r2SCAN run on an extra Ru atom in amorphous Ge2As3Se5, charge +2, mean over cells' lowest sites (remark: this method missed its lab check; a learned potential made the glass; the guest binds to a flaw of the glass in some cells) finished: distance from Ru to its nearest neighbor = 2.35 angstrom